bare Ru(0001) surface, reaction [C5H14NSi]* + Hf(NMe2)4 → NMe2* + [C5H14NSi]Hf(NMe2)3* (Hf(NMe2)4 = tetrakis(dimethylamido)hafnium) at a full inhibitor layer of (dimethylamino)trimethylsilane (bound by SiMe3(NMe2) → SiC5H14N* + ½ H2; 1.9 per nm²), 1.57 nm² cell, gas at 10 Pa; transition-state theory on optB88-vdW//r2SCAN+rVV10 (remark: not checked against measurements; from a constrained structure, not a true saddle; with estimated vibrations); log10 of the surface reaction rate constant relative to the adsorbed state, k in s⁻¹, T = 250 °C -10.2